Simulation summary

h-boron nitride [#194], V_B–Si_B complex, at the measured lattice, charge -1, spin 1/2, about C1 symmetry
functional: DD-PBE0 on HSE06 geometries
summed spin population Σρ(B): 0.01 electrons
summed spin population Σρ(N): 0.99 electrons
summed spin population Σρ(Si): 0.00 electrons